Computed values

Calculations on an O atom (bonded to 1 In and 2 Ga at 1.89 to 2.28 Å) in non-crystalline InGaZnO4 (pristine, quenched model 5) with LAK on r²SCAN geometries (remark: such values missed their lab check; a learned potential made the glass) yield a quadrupole coupling C_Q of ¹⁷O of 3.35 MHz.